{"formula": "BaLa2O4", "sg": "Fd-3m, No. 227", "xc": "r2SCAN+rVV10", "electron DOS mass [mₑ]": 0.53, "DOS effective mass md* for holes [mₑ]": 3.67, "minimum interband spacing to the next-higher band over near-edge electron states [eV]": 0.26, "minimum directional electron effective mass [mₑ]": 0.54, "electron effective mass in the heaviest direction [mₑ]": 0.54, "energy of the lowest opposite-spin conduction state above the conduction band minimum [eV]": 0.00}
{"formula": "ZnAlAsSe", "sg": "R3m, No. 160", "xc": "r2SCANh", "net magnetic moment μ [μ_B/atom]": 0.0}